With LDA on r2SCAN+rVV10 geometries, we obtain for a free-standing (001) film of 6 cation layers cut from polar orthorhombic (Pca21) Hf0.5Zr0.5O2 (polar axis c, Hf and Zr in alternate planes, 1×2 cell, with 1 × (O²⁻ added on the positive face and O²⁻ taken off on the negative face) per 53 Å² cell) (remark: not checked against measurements; it may have no barrier to the lower form; rough, as the bare film leaves this phase; only metastable) an energy change from the bare film (per pair of charges put on the faces, negative if favorable) of 2.565 eV.
With r2SCAN on r2SCAN+rVV10 geometries, we obtain for a substrate-free ZrO₂ film with a thickness of 3 cation layers, cut parallel to the (001) plane of the polar Pca21 crystal (polar along c, each face carrying 2 H₂O per 27 Å² cell, with 1 H⁺ fewer on the positive face and 1 more on the negative face) (remark: not checked against measurements; the bare film is only metastable) an energy change from the bare film (per cell, taking up H2O, negative if favorable) of -8.052 eV.